Simulation summary

Q: What does PBEsol on r2SCAN geometries give for an extra Pt atom in amorphous Si3N4 (charge +1, Fermi level at mid-gap, mean over cells' lowest sites) (remark: not checked against measurements; a learned potential made the glass; the guest binds to a flaw of the glass in some cells)?
A: The heat of solution relative to bulk Pt is 2.41 eV and the solution energy relative to a free Pt atom is -4.01 eV.

Q: What does HSE06 hybrid DFT give for a boron-site vacancy next to an interstitial hydrogen atom in zinc blende BN (charge +1, spin 3/2, about C3v symmetry, nucleus: N with 3 B at 1.53 Å, with the most spin, mean of 3 alike) (remark: a state with opposed spins is lower; not HSE06's ground state)?
A: The a$_{iso}$(¹⁴N) is 12.1 MHz, the nitrogen-14 anisotropic hyperfine parameter (A∥ − a)/2 is 12.3 MHz, the ¹⁴N NQCC is 3.39 MHz, the asymmetry of the EFG tensor is 0.00, the Voronoi atomic spin population ρ is 0.694 electrons and the integrated s spin density inside the atomic PAW sphere is 0.022 electrons.

Task: estimate the transition-state theory on HSE06-D3(BJ)//r2SCAN+rVV10 result for the etch step Cl2(g) → Cl (held as an anion, near the surface but with no covalent bond to it) + Cl (on its neighbour Si and a further Ge), with the surface's Si-Ge parted (the first reaction of Cl2 near the Si-Si back bond of (*Ge)(*Si)SiCl2; once the site has reacted with 1 Cl2) on Si0.5Ge0.5(100)-(2×1), with one Cl on each dimer atom (1.22 nm² cell) (remark: r2SCAN+rVV10 missed its lab check on barriers; a higher saddle may lie on the way; another bond may react more easily; includes the strain of a crowded layer; one random arrangement of the alloy).
Answer: log10 of the rate of passing over the activation barrier in s⁻¹ per available site, gas reactant at 1 Torr, 25 °C -8.8, log10 of the rate of passing over the activation barrier in s⁻¹ per available site, gas reactant at 1 Torr, 250 °C -4.0, log10 of the rate of passing over the activation barrier in s⁻¹ per available site, gas reactant at 1 Torr, 600 °C -1.2, log10 k$_{ads}$→TS (s⁻¹) at 25 °C, adsorbed state as reactant -2.5 and log10 k$_{ads}$→TS (s⁻¹) at 250 °C, adsorbed state as reactant 3.6

Q: What does PBEsol on HSE06 geometries give for a beryllium substitutional next to a carbon interstitial in diamond (C) (charge -1, spin 1/2, about C1 symmetry, nucleus: C with 4 C at 1.49 to 1.56 Å, 2.17 Å from the atom with the most spin) (remark: this charge is never the stable one)?
A: The isotropic HFCC for ¹³C is 38.0 MHz, the b(¹³C) (where A∥ = a + 2b) is 3.75 MHz and the Voronoi atomic spin population ρ is 0.033 electrons.

Task: estimate the ωB97M-V/C-PCM//B3LYP-D4 result for the Si–N scission reaction between F⁻ and a water-solvated silicon nitride cluster (SiF$_{3}$-NHSiH$_{3}$) (4 further explicit waters, etchant at 1 mol/L, associative path) (remark: this method missed its lab check; the change with temperature is unreliable; ωB97M-V's Si-N barriers are far below those from measured etch rates).
Answer: common logarithm of the transition-state theory (TST) rate per bond per second in 1 molar etchant at 80 °C 6.5

Q: What does HSE06 on r2SCAN geometries give for an O atom (bonded to 3 Ga; 3.14 Å from the defect) at interstitial H (charge +1; as a hydroxyl; nearest metals Ga at 2.2 Å, Ga at 2.4 Å, Ga at 2.5 Å, In at 2.9 Å and Ga at 3.3 Å) in non-crystalline In-Ga oxide of metal composition In:Ga = 1:2 (remark: such values missed their lab check; a learned potential made the glass)?
A: The ¹⁷O C_Q is 6.32 MHz.

Task: estimate the harmonic transition-state theory on optB88-vdW//rev-vdW-DF2 result for the Langmuir–Hinshelwood step H$_{2}$O* + Br* → HBr* + OH* on the (321) surface of Mo precovered with 6.3 Br per nm² (1.11 nm² cell) (remark: the same calculation in rev-vdW-DF2 missed its lab check on clean surfaces' barriers; the saddle has no imaginary mode on a rigid slab; the saddle is mainly another motion than the bond's breaking).
Answer: common logarithm of the rate constant of the forward reaction in s⁻¹ per site, at 200 °C and unit coverages 5.0, common logarithm of the rate constant of the forward reaction in s⁻¹ per site, at 300 °C and unit coverages 6.3, common logarithm of the rate constant of the forward reaction in s⁻¹ per site, at 400 °C and unit coverages 7.2 and log10(k$_{rev}$/s⁻¹) at 300 °C, per site at unit coverages 9.3

Q: What does r2SCAN meta-GGA give for the recoil ejection of W from the surface of bare W(100) (kick 25° from the outward normal at a random open azimuth to the W atom, which has 9 W-W bonds to the surface and is outermost, 0.80 nm² cell at 0 K)?
A: The mean length of its W-W bonds to the surface before the kick is 2.90 Å, the net atomic charge from Bader analysis of the W atom about to be kicked is -0.13 e and the pre-recoil average Bader net charge of the tungsten atoms bonded to it is -0.02 e.

Task: estimate the LDA + Kubo-Greenwood on PBEsol geometries result for a random distribution of Zr on the Al sublattice of CuAl$_{2}$ (#140) (2.9 per 100 lattice sites, or 4% of the Al sites, atoms at rest, averaged over directions) (remark: many defects may have changed form on relaxing).
Answer: residual (zero-temperature) resistivity 30.2 μΩ·cm and residual resistivity per unit defect concentration 11 μΩ cm per % of sites

Q: What does r2SCAN meta-GGA give for an O atom (bonded to 2 Ga and 1 Zn; 3.12 Å from the defect) at an O vacancy holding one H (charge +1; as H on metal; the missing O was bonded to 2 Ga and 1 Zn; nearest metals Ga at 1.8 Å, Zn at 2.0 Å, Ga at 3.1 Å, Ga at 3.5 Å and Zn at 3.6 Å) in non-crystalline Ga-Zn oxide of metal composition Ga:Zn = 1:1 (remark: not checked against measurements; a learned potential made the glass; without the cell's charged background, about 0.2 eV higher per unit of positive charge; with the core hole its sign may differ)?
A: The initial-state ΔBE(O 1s) vs. the O mean in the defect-free film is 0.41 eV and the initial-state oxygen 1s core-electron binding energy minus that of the same atom without the defect is 0.15 eV.

Q: What does DFT (PBEsol) give for a lone Mg adatom at a square-microfaceted A step on Pd(111) (remark: the same calculation in r2SCAN+rVV10 missed its lab check on barriers)?
A: The upper-terrace diffusion barrier (hopping) is 0.079 eV, the migration barrier along the step bottom, by hopping is 0.319 eV, the downhill hopping barrier across the step, from the upper edge is 0.531 eV, the Ehrlich–Schwoebel barrier for hopping (step-descent saddle energy minus terrace saddle energy) is 0.552 eV, the downhill exchange barrier at the step, from the upper edge is 0.534 eV and the ESB for descent by exchange (descent transition state relative to terrace transition state) is 0.555 eV.

Q: What does PBE0-D3(BJ)//ωB97X-D3(BJ) give for the complex of PtH$_{2}$F$_{4}$ with AlH$_{2}$F formed when PtHF$_{5}$ and AlH$_{3}$ exchange ligands in the gas phase (triplet) (remark: not checked against measurements; a species has a lower, rearranged form; strong spin-orbit coupling is left out)?
A: The 298 K enthalpy referenced to the isolated reactants is -822.7 kJ mol⁻¹.

Task: estimate the r2SCAN+rVV10 result for the reaction Ge-O + CH3OH → Ge-OCH3 + H-O of one molecule with one Ge-O bond in amorphous GeO2 (at one 1.76 Å bond picked as typical, with the attacked Ge bonded to 4 O, and the leaving O to 2 Ge at an angle of 116° to the bond, in the product) (remark: a learned potential made the glass).
Answer: interatomic distance from the attacked Ge center to the leaving-group O 2.35 Å, r(Ge_attacked–O_molecule) 1.79 Å, separation of the migrating hydrogen from the molecule-derived oxygen 2.60 Å and r(leaving O···transferred H) 0.97 Å

Q: What does RPBE//rev-vdW-DF2 give for the reaction Al(CH3)2Cl* → Al(CH3)2* + Cl* on Al/Ni-terminated NiAl(110) precovered with 2.4 dmap per nm² (1.64 nm² cell, dmap: 1-dimethylamino-2-propoxide) (remark: the layer has a lower arrangement that the search missed)?
A: The transition-state energy relative to the adsorbed reactant is 0.27 eV.

Task: estimate the ωB97M-V//ωB97X-D3(BJ) result for the protolytic elimination of HBr from SiBr₄ + (CH₃)₂NNH₂ to form SiBr₃NHN(CH₃)₂ in the gas phase (remark: this method missed its lab check on activation energies; part of the path wasn't followed, so the barrier may be higher).
Answer: activation enthalpy at 298 K relative to the separated reactants on the singlet surface 47.3 kJ mol⁻¹

Q: What does CCSD(T)//ωB97X-D3(BJ) give for the gas-phase dissociative electron attachment e⁻ + AlCl3(NMe3) → AlCl2(NMe3)⁻ + Cl (remark: not checked against measurements)?
A: The thermodynamic threshold energy at 0 K is 4.19 eV.